crystal & symmetry & system & theory & remark & magnetic moment per atom [Bohr magnetons per atom] & measured \\
\hline
Li₃RhO₄ & Cmmm & (010) in-plane biaxial strain of -2% & TASK & - & 0.0 & - \\
ZrNi₂Sn & Fm-3m & cell parameters taken from NbNi₂Sn & r2SCAN & - & 0.0 & - \\
Fe₃Ge & Pm-3n & - & PBEsol+SOC & - & 1.8 & Fe3Ge (Ni3Sn type, P63/mmc): saturation moment per atom = 1.43 μB \\
Co₂FeSi & Fm-3m & -1.2% axial strain in the [001] direction & PBEsol & - & 1.3 & unstrained Co2FeSi (L2_1 Heusler, Fm-3m): saturation moment per atom = 1.5 μB \\
NbCr₃C₄ & Pm-3m & - & HSE06 & - & 0.9 & - \\
CoPt2Ni & P2/m & +1.2% biaxial strain in the (001) plane & HSE06 & - & 0.9 & - \\
LiNi₇ & Fm-3m & cell parameters taken from PtNi₇ & PBEsol & - & 0.5 & - \\
PbOsF₆ & R-3 & - & BEEF-vdW & - & 0.2 & - \\
ScFeCo₂C & P4/mmm & - & rev-vdW-DF2 & - & 0.2 & - \\
Co₂PdPt₅ & I4/mmm & +1.2% axial strain in the [001] direction & r2SCAN & - & 0.8 & - \\
Cu₂RuBr₆ & R-3 & - & rVV10 & - & 0.2 & - \\
InGaAlVAs₄ & Pm & - & r²SCAN0 & - & 0.2 & - \\
V₂CrW₃Pt₆ & C2/m & - & PBEsol & not the ground state & 0.1 & - \\
Ta₂Ti₃N₅ & P-6m2 & cell parameters taken from Ta₂W₃N₅ & PBEsol & doubtful: two programs disagree under PBEsol & 0.2 & - \\
FeCuC5N6O & I4mm & +2.4% biaxial strain in the (001) plane, other dimensions held & HSE06 & - & 0.1 & - \\
YVOSe₂ & C2/m & at 5 GPa & HSE06 & - & 0.4 & - \\